formula  symmetry  system  theory  remark  E_f [eV/atom]
trigonal ordered Ba0.5Sr0.5At2  P-3m1  superlattice, 1/1 stacking  PET-MAD-S 1.6+D3(BJ) (machine-learned potential)  -  -1.80
trigonal AlBGa2P3Sb  P3m1  superlattice, 1/1 stacking  DFT-r2SCAN  -  -0.14
ZrTiSi  P4/nmm  1 + 1 superlattice  AM05  doubtful: it includes the strain energy of another functional's geometry  -0.50
monoclinic CdMgNSc  P2/m  superlattice, 1/1 stacking  DFT-PBEsol  -  -0.02
orthorhombic CrMnReTa4W  Pmm2  superlattice, 3/3 stacking  PET-OMat-S (machine-learned potential)  -  -0.20
ZrTa3AlSn  Amm2  2 + 2 superlattice  DFT-PBEsol  -  -0.04
BaAg2SbAs  I4mm  3 + 3 superlattice  MACE-MPA-0 (machine-learned potential)  -  -0.49
rhombohedral CGaTa2  R3m  -  RPA@r²SCAN  -  -0.60